Computed values

hydroxylated α-Al2O3(0001) termination with 15.3 μ-OH/nm², C atom (bonded to 3 H and C; one of 6 alike) of intact adsorbed Al(iBu)3, coverage 0.73 × 10¹⁴ cm⁻² | HSE06 ΔSCF on r²SCAN+rVV10 geometries (remark: its lab check passed, but had no case like this) | BE(C 1s) relative to E_vac of the surface prior to adsorption (single-line experimental calibration) 288.63 eV
the reaction 5 MoO2Br2(g) + 18 SiH3N(CH3)2(g) → Mo5Si3(s) + 18 HN(CH3)2(g) + 5 SiBr2(g) + 10 SiO(g) + 18 H2(g) | rev-vdW-DF2 (remark: this method missed its lab check, putting depositions too far uphill) | electronic energy change of the reaction, ΔE 16.35 eV | reaction free energy at 200 °C with each gas at 1 bar -0.75 eV | reaction free energy at 300 °C with each gas at 1 bar -4.29 eV | reaction free energy at 400 °C with each gas at 1 bar -7.79 eV
rock salt MgO, Li_Mg center | DD-RSH-CAM (remark: the carriers may be the host's own; a charge may not be stable; the host's gap may be too wide; this method missed its lab check) | ε(+1/0) − Ev 1.44 eV
amorphous In-Zn-O with In:Zn = 1:2, O atom (bonded to 4 Zn; 3.03 Å from the defect) at two interstitial H from a split H2 (charge 0; as one H on metal and a hydroxyl; the metals nearest to either H are Zn at 1.6 Å, Zn at 2.4 Å, Zn at 2.4 Å, Zn at 2.5 Å and In at 2.6 Å) | r2SCAN (remark: not checked against measurements; a learned potential made the glass; with the core hole its sign may differ) | initial-state chemical shift of the O 1s binding energy from its mean in the defect-free film -0.16 eV | initial-state O 1s core-level binding energy shift relative to the same atom in the defect-free structure -0.02 eV